Calculated properties

formula & space group & case & method & remark & result \\
\hline
OZn & - & Al$_\text{Zn}$–V$_\text{Zn}$, charge +1, spin 1, about Cs symmetry, nucleus: Zn with 4 O at 1.94 to 2.00 Å, 2.0 Å from the atom with the most spin, mean of 2 alike, the lower in isotropic coupling's size of 2 such & HSE06 & - & ⁶⁷Zn electric quadrupole coupling e²qQ/h 16.8 MHz; η$_{Q}$ 0.32; site spin magnetisation (Voronoi-cell integration) 0.005 electrons; site-projected net spin of s character (PAW sphere) -0.005 electrons; p-orbital spin population in the atom's PAW sphere -0.006 electrons; d-projected spin magnetization within the atom's PAW sphere 0.016 electrons \\
InGaZnO4 & P2/m & Sn on Ga's site next to interstitial O, Ga and Zn ordered in rows, charge 0, spin 1/2, about C1 symmetry, nucleus: Zn with 5 O at 1.94 to 2.14 Å, 2.14 Å from the atom with the most spin, mean of 2 alike & HSE06 & this charge is never the stable one; the sign means little, as η is near 1 & ⁶⁷Zn electric quadrupole coupling e²qQ/h -18.1 MHz; η$_{Q}$ 0.96 \\